Within r²SCAN, phosphorus on the germanium site near the GeO2/germanium(001) interface (3.6 Å into the Ge from interface 1) (remark: one site in one model; one charge is only metastable; the same calculation in HSE06 missed its lab check) is found to have a +1/0 CTL with respect to the VBM of Ge of 0.35 eV, a +1/-1 CTL with respect to the VBM of Ge of 0.31 eV and a 0/-1 CTL with respect to the VBM of Ge of 0.27 eV.